Task: estimate the RPBE on rescaled rev-vdW-DF2 geometries result for a single W-for-Ni substitution (site depth 3.8 Å) in Ni-terminated δ-Ni₂Si(100) (axes chosen so that b < a < c) (remark: the same calculation in rev-vdW-DF2 missed its lab check on pure metals; the clean slab may be magnetic).
Answer: substitution energy ΔE_sub (W source: solid W, Ni sink: bulk ferromagnetic Ni) 1.78 eV

Q: What does harmonic transition-state theory on rev-vdW-DF2 give for the reaction CH3CH2CH2CH2* → CH3CH2CH2CH* + H* on Mo(110) (remark: this method missed its lab check on barriers)?
A: The log10(k_1/s⁻¹), forward step, T = 200 °C is 8.3, the log10(k_1/s⁻¹), forward step, T = 300 °C is 9.2, the log10(k_1/s⁻¹), forward step, T = 400 °C is 9.8 and the log₁₀(k_−1/s⁻¹), reverse step, per site with θ = 1 for each reacting adsorbate, T = 300 °C is 4.7.

Task: estimate the HISS result for an O vacancy near the interface of amorphous Al2O3 on amorphous InGaZnO4 (5.1 Å into the amorphous Al2O3 from interface 1) (remark: one site in one model; one charge is only metastable; a nearby site is lower; a lower state of another sort isn't counted; a lower structure may be missing; the same calculation in HSE06 missed its lab check).
Answer: (+2/+1) charge transition level above the VBM of amorphous InGaZnO₄ 4.19 eV and (+2/0) charge transition level above the VBM of amorphous InGaZnO₄ 4.12 eV

Task: estimate the r2SCAN+rVV10 result for a Ta atom (bonded to 5 Cl, and to Co and 3 Si of the surface) of intact adsorbed TaCl5 on bare CoSi2(111), ending in a Si-Co-Si trilayer (coverage 0.91 per nm²) (remark: at best metastable, as a reacted form is lower).
Answer: min. Ta-Cl bond distance 2.28 Å, d_max(Ta–Cl) 2.61 Å, Ta(adsorbate)-Co(surface) bond distance 2.58 Å, shortest Ta–Si bond length to the surface 3.13 Å, longest Ta–Si bond length to the surface 3.17 Å and z − z(top heavy atom of the adsorbate-free surface) 2.2 Å

Q: What does DD-RSH-CAM give for interstitial Zn in zinc-blende GeSi (space group F-43m) (remark: a lower state may be missing; this method missed its lab check)?
A: The (+1/0) donor level above the valence band is 0.53 eV and the (+1/0) donor level below the conduction band is 0.47 eV.

Q: What does TASK give for LuCd₂ (space group P6/mmm) (remark: not checked against measurements; the lattice has imaginary phonons at 295 K in one or more functionals)?
A: The combined area of the spin-up and spin-down Fermi surfaces is 28.5 Å⁻², the average Fermi velocity is 8.91 ×10⁵ m/s and the electronic density of states at the Fermi energy, N(E_F) is 0.528 states/(eV atom).

Task: estimate the a collision-limit estimate on ωB97M-V//PBE0-D3(BJ) result for the gas-phase reaction Si(SiH3)Cl3 → SiCl3 + SiH3 (remark: not checked against measurements).
Answer: log10 k_∞ (s⁻¹), upper bound, 200 °C -17.7, log10 k_∞ (s⁻¹), upper bound, 300 °C -11.4 and log10 k_∞ (s⁻¹), upper bound, 400 °C -7.0

Task: estimate the PBEsol on HSE06 geometries result for Mg on Si's site next to O on N's site in beta-Si3N4 (space group P63/m) (charge +1, spin 1, on the N site with 3 Si at a mean 1.74 Å, about C1 symmetry, nucleus: N with 2 Si at 1.73 to 1.74 Å and 1 Mg at 2.01 Å, 3.09 Å from the atom with the most spin).
Answer: ¹⁴N isotropic hyperfine coupling constant 3.73 MHz, axial part b of the ¹⁴N hyperfine interaction (A∥ = a_iso + 2b) 8.33 MHz, ¹⁴N NQCC 1.42 MHz and net spin within the atom's Voronoi cell 0.360 electrons

Task: estimate the r2SCAN-D4/SMD//B3LYP-D4 with no outer waters result for the aqueous equilibrium [Pd(NH3)(H2O)3]²⁺ + NH3 ⇌ [Pd(NH3)2(H2O)2]²⁺ + H2O (remark: the same calculation in ωB97M-V/SMD missed its lab check; the method's mean absolute error on like measurements is 8.8 log units).
Answer: log K for binding at 25 °C 13.9

Q: What does r²SCAN give for Hfᵢ diffusion in A-type La₂O₃ (path: the lowest for long-range travel within one plane, charge +4) (remark: not checked against measurements)?
A: The migration barrier is 1.52 eV, the ΔV_m (> 0 if the migration barrier rises under compression) is 6.2 Å^3, the strain derivative of the migration barrier for biaxial strain in the (001) plane (tensile positive) is -43 meV/%, the minimum strain derivative of the migration barrier over orientations, uniaxial stress along [100] (tensile strain positive) is -65 meV/% and the highest change in migration barrier per unit tensile strain over all orientations, uniaxial stress along [100] is 42 meV/%.

Q: What does rev-vdW-DF2 give for a layer of atomic phosphorus adsorbed on the β-Mo₂N(001) face terminated by both molybdenum and nitrogen (supercell area of 1.08 nm²)?
A: The work function Φ at 0.9 nm⁻² is 4.43 eV, the q_Bader per adsorbate (average, 0.9 nm⁻²) is -0.74 e, the work function Φ at 3.7 nm⁻² is 4.96 eV, the q_Bader per adsorbate (average, 3.7 nm⁻²) is -0.68 e, the work function Φ at 5.6 nm⁻² is 5.15 eV and the q_Bader per adsorbate (average, 5.6 nm⁻²) is -0.65 e.

Q: What does r2SCAN + Boltzmann transport with a constant mean free path give for LuAlSi (space group Cmcm) (r2SCAN-relaxed structure, a < c < b) (remark: not checked against measurements)?
A: The three-axis-averaged transverse orbital Δρ/ρ(0) at Bℓ = 100 T nm (ℓ the mean free path) is 1.2 %, the three-axis-averaged transverse orbital Δρ/ρ(0) at Bℓ = 1000 T nm (ℓ the mean free path) is 38 %, the ordinary (orbital) longitudinal magnetoresistance averaged over three axes at a field–mean-free-path product of 100 T nm is 0.45 % and the ordinary (orbital) longitudinal magnetoresistance averaged over three axes at a field–mean-free-path product of 1000 T nm is 16 %.